Simulation summary

Compound  Space group  Case  Functional  Volume per atom [Å^3/atom]
FeCuN  P4/nmm  at 12 GPa  DFT-r2SCAN  9.7
MoPd₄  R3̄m  -  DFT-HSE06  14.9
Mo₂RhNi  Pmmm  -  DFT-r2SCAN  13.8
WPt2Cu  Pmmm  -  r2SCAN+D3(BJ)-ATM  14.3